Simulation summary

crystal & space group & case & method & remark & result \\
\hline
Al2O3 (amorphous, 7.2 surface OH per nm²) & - & C atom (bonded to H, 2 C and Co; one of 5 alike) of intact adsorbed CoCp(CO)2, coverage 0.90 per nm² & r2SCAN on r2SCAN+rVV10 geometries & one small patch, and a learned potential made the glass; the surface is metastable, as it has a lower form & C Bader charge (ground state) -0.08 e; Bader charge of C with the core hole (hole charge included) -1.24 e; change in adsorbate Bader electron population from the ground state to the core-hole state (overestimates electron transfer) 0.07; difference between the highest and lowest initial-state C 1s shifts of like atoms 0.31 eV \\
clean TiN(100) slab & - & C atom (bonded to 3 H and N; one of 6 alike) of intact adsorbed ZrCp(NMe2)3, coverage 0.86 per nm² & r2SCAN on r2SCAN+rVV10 geometries & - & C Bader charge (ground state) 0.42 e; Bader charge of C with the core hole (hole charge included) -0.76 e; change in adsorbate Bader electron population from the ground state to the core-hole state (overestimates electron transfer) 0.68; difference between the highest and lowest initial-state C 1s shifts of like atoms 0.23 eV \\
clean (010) face of orthorhombic NiSi (Pnma, shortest axis b) & - & C atom (in C4H10Al; bonded to 2 H, C and Al) of reacted AlEt3 (split into C4H10Al (on Ni) and C2H5 (on Si)), coverage 0.89 per nm² & r2SCAN on r2SCAN+rVV10 geometries & the thin slab distorts; the surface is metastable, as it has a lower form; other products may be lower & C Bader charge (ground state) -0.65 e; Bader charge of C with the core hole (hole charge included) -1.31 e; change in adsorbate Bader electron population from the ground state to the core-hole state (overestimates electron transfer) 0.59 \\
bare Rh(111) & - & C atom (in C2H5S; bonded to 2 H, C and S) of reacted EtSH (split into C2H5S (on Rh) and H (on Rh)), coverage 1.01 per nm² & r2SCAN on r2SCAN+rVV10 geometries & other products may be lower & C Bader charge (ground state) -0.10 e; Bader charge of C with the core hole (hole charge included) -1.06 e; change in adsorbate Bader electron population from the ground state to the core-hole state (overestimates electron transfer) 0.70 \\
α-quartz SiO2 & P3221 & interstitial C, charge -2, atom: C with 1 O at 1.45 Å and 2 Si at 1.75 Å, part of the defect & DFT-r2SCAN & - & net Bader charge on C in the ground state -1.47 e \\
gaseous bis(acetylacetonato)nickel (Ni(acac)2) & - & C atom (bonded to O and 2 C; one of 4 alike), isolated molecule & r2SCAN on r2SCAN+rVV10 geometries & - & C Bader charge (ground state) 0.82 e; Bader charge of C with the core hole (hole charge included) -0.39 e \\
4H-SiC & P63mc & Ga on Si's site, 4H polytype, charge -1, on the Si site with 4 C at 1.89 to 1.90 Å & DFT-r2SCAN & - & average Bader charge of 4 C atoms 2.0 Å from the defect center -2.56 e; average Bader charge of 11 Si atoms 3.1 Å from the defect center 2.77 e \\
Si(100)-(2×1), with one H on each dimer atom & - & C atom (in C5H6F3O2; bonded to 3 F and C) of reacted trifluoroacetylacetone (enol) (turned into C5H6F3O2 (with H from the slab, on Si)), coverage 0.85 per nm² & r2SCAN on r2SCAN+rVV10 geometries & other products may be lower & C Bader charge (ground state) 1.82 e; Bader charge of C with the core hole (hole charge included) 0.89 e; change in adsorbate Bader electron population from the ground state to the core-hole state (overestimates electron transfer) 0.11 \\
hydroxylated monoclinic HfO2(-111) surface (2.3 terminal OH/nm², 2.3 bridging OH/nm²) & - & C atom (bonded to 3 H and C) of intact adsorbed BuNH2, coverage 0.76 per nm² & r2SCAN on r2SCAN+rVV10 geometries & - & C Bader charge (ground state) 0.04 e; Bader charge of C with the core hole (hole charge included) -1.10 e; change in adsorbate Bader electron population from the ground state to the core-hole state (overestimates electron transfer) 0.07 \\
O-precovered Ru(0001) (0.25 ML, hcp sites, 2×2) & - & C atom (bonded to 2 H, C and Ru, and to Ru of the surface) of intact adsorbed (2,4-dimethylpentadienyl)(ethylcyclopentadienyl)ruthenium, coverage 0.99 per nm² & r2SCAN on r2SCAN+rVV10 geometries & - & C Bader charge (ground state) -0.30 e; Bader charge of C with the core hole (hole charge included) -1.22 e; change in adsorbate Bader electron population from the ground state to the core-hole state (overestimates electron transfer) 0.60 \\
bare Mo(110) surface & - & C atom (in CH3; bonded to 3 H, and to 3 Mo of the surface; one of 2 alike) of reacted GaMe3 (split into CH3Ga (on Mo) and 2 × CH3 (on Mo)), coverage 0.89 per nm² & r2SCAN on r2SCAN+rVV10 geometries & other products may be lower & C Bader charge (ground state) -0.56 e; Bader charge of C with the core hole (hole charge included) -1.30 e; change in adsorbate Bader electron population from the ground state to the core-hole state (overestimates electron transfer) 0.66; difference between the highest and lowest initial-state C 1s shifts of like atoms 0.07 eV \\
clean NiAl(110) slab & - & C atom (in CH3Zn; bonded to 3 H and Zn) of reacted ZnMe2 (split into CH3Zn (on Al and Ni) and CH3 (on Al and Ni)), coverage 1.08 per nm² & r2SCAN on r2SCAN+rVV10 geometries & other products may be lower; the hole is probably overscreened in this small cell & Bader charge of C with the core hole (hole charge included) -1.17 e; change in adsorbate Bader electron population from the ground state to the core-hole state (overestimates electron transfer) 0.67 \\
InSb & F-43m, #216 & C_In at the (111) intrinsic stacking fault, charge +1 & r2SCAN (VASP) & - & net atomic charge of C from Bader analysis, site nearest the fault plane -1.0 e; d_min(C–Sb) at the site closest to the fault plane 2.312 Å; C off-site displacement (site nearest the fault plane) 0.05 Å; Bader charge on C in the bulk-like region far from the fault -1.0 e; shortest nearest-neighbour distance d(C–Sb) at a site remote from the fault 2.323 Å; distance of the C atom from its ideal site in the bulk-like region far from the fault 0.01 Å \\
β-Si3N4 & P63/m & C on N's site next to a vacancy of N, charge +2, on the N site with 3 Si at 1.73 Å and the N site with 3 Si at 1.73 to 1.74 Å, atom: C with 3 Si at 1.68 to 1.78 Å, part of the defect & DFT-r2SCAN & - & net Bader charge on C in the ground state -2.68 e \\
bare Cu(111) & - & C atom (bonded to 3 H and C) of intact adsorbed acetic acid, coverage 1.14 per nm² & r2SCAN on r2SCAN+rVV10 geometries & the hole is probably overscreened in this small cell; a charge-transfer final state, so the main line may lie higher & Bader charge of C with the core hole (hole charge included) -1.12 e; change in adsorbate Bader electron population from the ground state to the core-hole state (overestimates electron transfer) 0.57 \\
W & Im-3m, #229 & C–vacancy complex, C next to 5 W & DFT-r2SCAN & - & QTAIM atomic charge q(C) -1.42 e; Bader atomic volume of carbon 10.6 Å^3 \\
adsorbate-free CoSi2(111) cut to expose an intact Si-Co-Si sandwich layer & - & C atom (in CH3Al; bonded to 3 H and Al) of reacted AlMe3 (split into CH3Al (on Co and Si) and 2 × CH3 (on Si)), coverage 0.91 per nm² & r2SCAN on r2SCAN+rVV10 geometries & other products may be lower & C Bader charge (ground state) -0.70 e; Bader charge of C with the core hole (hole charge included) -1.35 e; change in adsorbate Bader electron population from the ground state to the core-hole state (overestimates electron transfer) 0.53 \\
GaAs & F-43m, #216 & C_Ga at the (111) intrinsic stacking fault, charge +1 & r2SCAN (VASP) & - & net atomic charge of C from Bader analysis, site nearest the fault plane -0.8 e; d_min(C–As) at the site closest to the fault plane 2.107 Å; C off-site displacement (site nearest the fault plane) 0.03 Å; Bader charge on C in the bulk-like region far from the fault -0.8 e; shortest nearest-neighbour distance d(C–As) at a site remote from the fault 2.115 Å; distance of the C atom from its ideal site in the bulk-like region far from the fault 0.00 Å \\
bare Ir(111) surface & - & C atom (bonded to H, 2 C and Ir; one of 6 alike) of intact adsorbed (1,3-cyclohexadiene)(methylcyclopentadienyl)iridium, coverage 0.98 per nm² & r2SCAN on r2SCAN+rVV10 geometries & partly dissociated, with a bond stretched by over 18% & C Bader charge (ground state) -0.08 e; Bader charge of C with the core hole (hole charge included) -1.13 e; change in adsorbate Bader electron population from the ground state to the core-hole state (overestimates electron transfer) 0.85; difference between the highest and lowest initial-state C 1s shifts of like atoms 0.37 eV \\
gaseous hexacarbonylmolybdenum (Mo(CO)6) & - & C atom (bonded to O and Mo; one of 6 alike), isolated molecule & r2SCAN on r2SCAN+rVV10 geometries & - & C Bader charge (ground state) 0.91 e; Bader charge of C with the core hole (hole charge included) 0.41 e \\
gaseous N,N'-dimethylacetamidine (HMe-amd) & - & C atom (bonded to 3 H and N; the higher in binding energy of 2 such), isolated molecule & r2SCAN on r2SCAN+rVV10 geometries & - & C Bader charge (ground state) 0.42 e; Bader charge of C with the core hole (hole charge included) -0.76 e \\
bare amorphous InGaZnO4 & - & C atom (in C5H5Mg; bonded to H and 2 C, and to Zn of the surface) of reacted MgCp2 (split into C5H5Mg (on O and Zn) and C5H5 (on In)), coverage 0.86 per nm² & r2SCAN on r2SCAN+rVV10 geometries & one small patch, and a learned potential made the glass; other products may be lower & C Bader charge (ground state) -0.29 e; Bader charge of C with the core hole (hole charge included) -1.32 e; change in adsorbate Bader electron population from the ground state to the core-hole state (overestimates electron transfer) 0.25 \\